zinc beryllium telluride ZnBeTe2 (space group #33) by r²SCAN+rVV10 -> total magnetic moment per atom 0.0 μB/atom
NbReO6 (space group R3) by r²SCAN -> total magnetic moment per atom 0.0 μB/atom
SrB2S4 (space group #14) by r²SCAN -> total magnetic moment per atom 0.0 μB/atom
ordered Sn0.5Si0.5O2 (space group #109) by r²SCAN -> total magnetic moment per atom 0.0 μB/atom
Pb16PdZr3Ti12O48 (space group #6) by r²SCANh -> total magnetic moment per atom 0.0 μB/atom
calcium thiosilicate (space group #4) by r²SCAN -> total magnetic moment per atom 0.0 μB/atom
Mg6TiO8 (space group Fm-3m) by HSE -> total magnetic moment per atom 0.0 μB/atom
intermetallic Pd3Au2Hg2Cd4 (space group #139) by r²SCAN -> total magnetic moment per atom 0.0 μB/atom
lithium silver arsenide Li7Ag2As3 (space group #176) by r²SCAN+rVV10 -> total magnetic moment per atom 0.0 μB/atom
InHf2SbS6 (space group #162) by r²SCAN -> total magnetic moment per atom 0.0 μB/atom
RhBO3 (space group #190) by r²SCAN -> total magnetic moment per atom 0.0 μB/atom
tungsten technetium zinc silicide W2Tc6ZnSi15 (space group #107) by r²SCAN -> total magnetic moment per atom 0.0 μB/atom
cesium sodium lead bromide Cs6NaPb5Br18 (space group #2) by r²SCAN+rVV10 -> total magnetic moment per atom 0.0 μB/atom
lutetium hafnium zirconium nitride LuHf2ZrN5 (space group #8) by r²SCAN -> total magnetic moment per atom 0.0 μB/atom
B1 chromium nitride by r²SCAN -> total magnetic moment per atom 0.0 μB/atom
Ti8C7 (space group P-1) by r²SCAN -> total magnetic moment per atom 0.0 μB/atom
scandium nickel boride ScNiB4 (space group #55) by r²SCAN -> total magnetic moment per atom 0.0 μB/atom
Ba2Sr4Y3W6N18 (space group #71) by r²SCAN -> total magnetic moment per atom 0.0 μB/atom
Ta6Ni8Be15 (space group Fm-3m) by r²SCAN -> total magnetic moment per atom 0.0 μB/atom
CdBe7Ge8N16 (space group #1) by r²SCANh -> total magnetic moment per atom 0.0 μB/atom
intermetallic TaIr7 (space group #225) by r²SCAN -> total magnetic moment per atom 0.0 μB/atom
barium iodide (space group #58) by HSE -> total magnetic moment per atom 0.0 μB/atom
intermetallic Sc6Ni2Pd5Al16 (space group #139) by r²SCAN (remark: the magnetic order is undecided) -> total magnetic moment per atom 0.1 μB/atom
ordered Ga0.5Al0.5As (space group #29) by r²SCAN+rVV10 -> total magnetic moment per atom 0.0 μB/atom
CsLa8Au2Ge2As5Te2 (space group #160) by r²SCAN+rVV10 -> total magnetic moment per atom 0.0 μB/atom
thallium copper cadmium fluoride Tl4Cu3CdF12 (space group #204) by r²SCAN -> total magnetic moment per atom 0.1 μB/atom
NaCaSbTe3 (space group #8) by r²SCAN+rVV10 -> total magnetic moment per atom 0.0 μB/atom
intermetallic BaCaSn (space group #129) by r²SCAN -> total magnetic moment per atom 0.0 μB/atom
La4N2S3 (space group #58) by r²SCAN -> total magnetic moment per atom 0.0 μB/atom
La2NH3 (space group #224) by HSE -> total magnetic moment per atom 0.0 μB/atom
CsTbMo2O8 (space group Pccm) by r²SCAN+rVV10 (remark: 4f moments left out) -> total magnetic moment per atom 0.0 μB/atom
Cd3BeTe4 (space group P63mc) by r²SCAN+rVV10 -> total magnetic moment per atom 0.0 μB/atom